Computed values

We ran r2SCAN molecular dynamics on the recoil ejection of H from the surface of InP(100)-(2×2), ending in P dimers with one H each (individual trajectory of hydrogen recoiling perpendicularly outward from the very top of the slab, initial kinetic energy 3.532 eV, 1 H–P bond to the surface, 0 K, 1.39 nm² cell) and found that its force pulling the H back (at 2.22 fs) is 3.24 eV/Å, its force pulling the H back (at 5.36 fs) is 1.66 eV/Å, its force pulling the H back (at 10.44 fs) is 0.57 eV/Å and its force pulling the H back (at 18.03 fs) is 0.19 eV/Å.